Crystal, Case, Theory, Mean Si–Ge distance over 3 neighbors of the defect Si atom in a 64-site cell with one k-point [Å], Total spin magnetic moment [μB]
Ge, "defect pair of a substitutional indium dopant and a substitutional silicon dopant, experimental lattice constants, q = -1, C_3v point group", r2SCAN meta-GGA, 2.381, 0